DFT results

C1 S1 Si1 Sn1, 2D form, bilayer, parallel stacking, Sn over Sn by PBE+D3(BJ) => interlayer binding energy of the bilayer 0.319 J m-2
ordered InSe<sub>0.5</sub>S<sub>0.5</sub>, 2D form, parallel-stacked bilayer with Se in the hollow position by PET-MAD-S 1.6+D3(BJ) (machine-learned potential) => interlayer binding energy of the bilayer 0.296 J m-2
Br1 P1 Zn2, 2D form, bilayer, parallel stacking, Br over Br by PET-OMat-S+D3(BJ) (machine-learned potential) => interlayer binding energy of the bilayer 0.271 J m-2
Bi1 Sb1 Se1 Te2, 2D form, bilayer, parallel stacking, Te over Te by PET-MAD-S 1.6+D3(BJ) (machine-learned potential) => interlayer binding energy of the bilayer 0.191 J m-2
Ga1 Te1, 2D form, bilayer, parallel stacking, Te over Te by PBE+D3(BJ) => interlayer binding energy of the bilayer 0.185 J m-2
PbSe, sheet, two layers, parallel, Pb over Se by LDA => interlayer binding energy of the bilayer 0.129 J m-2
S1 Se1 Zr1, 2D form, bilayer, one layer rotated by 180°, S directly above S by PBE+D3(BJ) => interlayer binding energy of the bilayer 0.376 J m-2
BN, sheet, two layers, parallel, N over N by rev-vdW-DF2 => interlayer binding energy of the bilayer 0.246 J m-2
Mo1 S1 Se1, 2D form, two monolayers in the same orientation, selenium above sulfur by PBE+D3(BJ) => interlayer binding energy of the bilayer 0.346 J m-2
ScSbSe2Te, sheet, two layers, parallel, Te over a deeper Se by PET-MAD-S 1.6+D3(BJ) (machine-learned potential) => interlayer binding energy of the bilayer 0.442 J m-2
Sn1 Te2, 2D form, bilayer, one layer rotated by 180°, Te directly above Te by PBE+D3(BJ) => interlayer binding energy of the bilayer 0.227 J m-2
InGaO2, sheet, two layers, turned 180°, O over a hollow by r2SCAN+D3(BJ) => interlayer binding energy of the bilayer 0.314 J m-2